GeSe2 (Fdd2) by MACE-MPA-0 (machine-learned potential) → volume 29 Å³/atom
Hf2W3Pt (R-3m) by PET-OMat-S (machine-learned potential) → bulk modulus 219 GPa
Ti3FeRh2 (P4/mmm) by PET-OMat-S (machine-learned potential) → bulk modulus 180 GPa
Cu2MoBr6 (R-3), under biaxial strain of +2.4% in the (0001) plane by r2SCAN+D3(BJ) → volume 27 Å³/atom
La3Y3InGa2Ge3 (C2), under biaxial strain of +3% in the (001) plane by r2SCAN → density of states within about 0.4 eV of the Fermi level 0.704 states/eV per atom, energy relative to the unstrained cell 19.60 meV/atom, mean in-plane stress, positive in tension 3.720 GPa
Nb4Co3Ir (I4/mmm), uniaxial [110] strain of -3% by PBEsol → density of states within about 0.2 eV of the Fermi level 0.944 states/eV per atom, energy relative to the unstrained cell 3.389 meV/atom, uniaxial stress, positive in tension -2.413 GPa
In4N2PSb (P3m1) by HSE06 (remark: without LO-TO splitting) → highest zone-center phonon 514 cm-1
Ba3Ca4O7 (Immm), on the lattice of Ba3Sr4O7 by optB88-vdW → theoretical band gap 2.4 eV